NaMnVO4 (space group Pnma) was studied in r2SCAN+U+rVV10, where its magnetization M equals 0.00 μB per atom.